According to r²SCAN, NaLa2IrO6 (P21/c, monoclinic) has an electrons per atom (filled shells, O 2p) of 4.8 and a band centre from the valence band top (filled shells, O 2p) of -3.32 eV.
According to r²SCAN, NaMn(SeO4)2 (C2/m, monoclinic) has an electrons per atom (filled shells, Mn 3d) of 4.9, a band centre from the valence band top (filled shells, Mn 3d) of -3.08 eV, an electrons per atom (filled shells, Se 4p) of 1.4, a band centre from the valence band top (filled shells, Se 4p) of -6.58 eV, an electrons per atom (filled shells, O 2p) of 4.9 and a band centre from the valence band top (filled shells, O 2p) of -3.54 eV.
At the r2SCAN+rVV10 level, Cs2AgBr3 (Pnma, orthorhombic) shows an electrons per atom (filled shells, Cs 5p) of 6.0, a band centre from the valence band top (filled shells, Cs 5p) of -6.99 eV, an electrons per atom (filled shells, Ag 4d) of 9.9, a band centre from the valence band top (filled shells, Ag 4d) of -1.95 eV, an electrons per atom (filled shells, Br 4p) of 5.7 and a band centre from the valence band top (filled shells, Br 4p) of -1.45 eV.
According to r²SCAN, LaCuAuIn (F-43m, cubic) has an electrons per atom (filled shells, La 5d) of 2.5, a band centre from the Fermi level (filled shells, La 5d) of -2.48 eV, an electrons per atom (filled shells, La 4f) of 0.2, a band centre from the Fermi level (filled shells, La 4f) of -2.26 eV, an electrons per atom (filled shells, Cu 3d) of 9.7 and a band centre from the Fermi level (filled shells, Cu 3d) of -2.60 eV.
According to r2SCAN+rVV10, C10H12ClNO (P-1, triclinic) has an electrons per atom (filled shells, C 2p) of 2.8, a band centre from the valence band top (filled shells, C 2p) of -4.80 eV, an electrons per atom (filled shells, H 1s) of 0.7, a band centre from the valence band top (filled shells, H 1s) of -5.44 eV, an electrons per atom (filled shells, O 2p) of 4.7 and a band centre from the valence band top (filled shells, O 2p) of -3.61 eV.
At the r2SCAN+U level, LuTiO3 (Cc) shows an electrons per atom (filled shells, O 2p) of 5.0 and a band centre from the valence band top (filled shells, O 2p) of -5.23 eV.
At the r²SCAN level, La3YS4 (Cmmm) shows an electrons per atom (filled shells, La 5d) of 2.1, an electrons per atom (filled shells, La 4f) of 0.2, a band centre from the Fermi level (filled shells, La 4f) of -2.43 eV, an electrons per atom (filled shells, Y 4d) of 2.0, an electrons per atom (filled shells, S 3p) of 4.5 and a band centre from the Fermi level (filled shells, S 3p) of -4.85 eV.
According to r²SCAN, La4Ag2ZnAl (R-3m, rhombohedral) has an electrons per atom (filled shells, La 5d) of 2.3, a band centre from the Fermi level (filled shells, La 5d) of -1.66 eV, an electrons per atom (filled shells, La 4f) of 0.1, a band centre from the Fermi level (filled shells, La 4f) of -1.22 eV, an electrons per atom (filled shells, Ag 4d) of 9.7 and a band centre from the Fermi level (filled shells, Ag 4d) of -4.98 eV.